{"formula": "diamond-cubic Ge", "sg": "Fd-3m", "case": "Li on Ge's site, charge -1, 2 unpaired electrons", "xc": "GGA-PBEsol", "remark": "rough, as its electronic state depends on the k-points; the host's gap nearly or wholly closes in this functional; rough, as an atom is too loosely held to be harmonic", "Li–Ge bond-stretching force constant (3 nearest Ge neighbours) [eV/Å²]": 3.7, "k_stretch(Li–Ge) for the 4th nearest Ge [eV/Å²]": 3.8}